{"compound": "pristine Ru(0001)", "system": "band of the rock of CH3 bonded to N (mixed with the antisymmetric deformation of CH3 bonded to N; the highest in wavenumber of 4 such; 5 modes per cell) at the reacting site after the step Ta(NMe2)5 → Ta(NMe2)4* + NMe2*, 1.0 nm² surface cell", "method": "rev-vdW-DF2", "remark": "not checked against measurements; the product may have lower forms", "IIR per cell (E ⊥ surface) [km/mol]": 18}
{"compound": "t-HfO2 (101) slab in vacuum (P42/nmc, 5 cation layers)", "system": "indexed with a = 3.6 Å, b = 3.6 Å, c = 5.2 Å, coverage of 1 NH3 per 45 Å² on each surface", "method": "LDA on r²SCAN+rVV10 geometries", "remark": "not checked against measurements; the bare film is only metastable; it may have no barrier to the lower form; only metastable", "adsorption energy per NH3 relative to the bare film (negative if favorable) [eV]": -1.685}
{"compound": "hydroxylated α-Al2O3(0001), with 15.3 bridging OH per nm²", "system": "reaction O-H* + O-TiCl3* → (O)2TiCl2* + HCl (later ligand exchange; following O-H* + TiCl4 → O-TiCl3* + HCl; the grafted Ti is bonded to one O and two OH of the surface), 1.37 nm² cell", "method": "rev-vdW-DF2//r²SCAN+rVV10", "remark": "not checked against measurements", "reaction energy including product desorption, at the best site found [eV]": 1.02}
{"compound": "MgO", "system": "point defect Cr_Mg, charge 0, spin 2, about D4h symmetry, nucleus: Mg with 6 O at 2.05 to 2.11 Å, 4.23 Å from the atom with the most spin, mean of 4 alike", "method": "HSE06", "remark": "the isotropic part lacks core polarization", "²⁵Mg Fermi contact term a_iso [MHz]": -0.48, "b(²⁵Mg) = (A∥ − a)/2 [MHz]": -0.08}